| formula | space group | case | theory | result |
|---|---|---|---|---|
| hexagonal CuLuGe | P6₃/mmc, #194 | - | r²SCAN+SOC | density of states within about 0.2 eV of the Fermi level 0.265 states/eV per atom |
| tetragonal La₂PSe | P4/mmm, #123 | - | HSE06 | density of states within about 0.2 eV of the Fermi level 0.288 states/eV per atom; mean Fermi velocity 8.497 10⁵ m/s |
| hexagonal ZnCaGe | P6₃/mmc, #194 | in the unit cell of CaZnSi | LDA | density of states within about 0.2 eV of the Fermi level 0.194 states/eV per atom |
| WCu2 | P6/mmm | on the lattice of TiCu2 | LDA | density of states within about 0.2 eV of the Fermi level 0.814 states/eV per atom |
| orthorhombic RuNb₂TaN₄ | Pmm2, #25 | - | optB88-vdW | density of states within about 0.2 eV of the Fermi level 0.321 states/eV per atom |
| tetragonal CuNiRh | P4mm, #99 | - | LDA | density of states within about 0.2 eV of the Fermi level 1.586 states/eV per atom; spin polarisation near the Fermi level -12.27 %; largest spin moment on one atom 0.486 μB |
| CsCl-type InRh | Pm-3m, #221 | -1.6% (110) biaxial strain | r²SCAN | density of states within about 0.2 eV of the Fermi level 0.531 states/eV per atom; mean Fermi velocity 4.396 10⁵ m/s; energy relative to the unstrained cell 7.336 meV/atom; mean in-plane stress, positive in tension -4.678 GPa |
| RuCu2Al2 | Cm | - | r²SCAN | density of states within about 0.2 eV of the Fermi level 0.292 states/eV per atom; Drude plasma energy (mean over directions) 3.285 eV; resistivity times mean free path, ρλ (mean over directions) 21.03 10⁻¹⁶ Ω m² |
| orthorhombic V₃NbC₄ | Pmmm, #47 | - | rev-vdW-DF2 | density of states within about 0.2 eV of the Fermi level 0.535 states/eV per atom |
| tetragonal TiSnGe₂Te₂ | P4mm, #99 | +2.4% strain applied along the [001] axis | r²SCAN | density of states within about 0.2 eV of the Fermi level 0.480 states/eV per atom |
| hexagonal In₃Co₂Hf₃ | P-62m, #189 | - | HSE06 | density of states within about 0.2 eV of the Fermi level 0.325 states/eV per atom |
| hexagonal ZnRhMg | P-62m, #189 | - | TM | density of states within about 0.2 eV of the Fermi level 0.361 states/eV per atom |
| rhombohedral GaTi₂C | R3m, #160 | - | r²SCAN | density of states within about 0.2 eV of the Fermi level 0.293 states/eV per atom; mean Fermi velocity 4.813 10⁵ m/s |
| orthorhombic MoZr₃N₄ | Pmm2, #25 | - | r²SCAN | density of states within about 0.2 eV of the Fermi level 0.422 states/eV per atom |
| monoclinic InB₄N₃P₂ | Cm, #8 | - | SOGGA | density of states within about 0.2 eV of the Fermi level 0.130 states/eV per atom |
| orthorhombic Pd₅Mn | Cmmm, #65 | - | r²SCAN+SOC | density of states within about 0.2 eV of the Fermi level 0.772 states/eV per atom; largest spin moment on one atom 4.150 μB; largest orbital moment on one atom, in size 0.023 μB |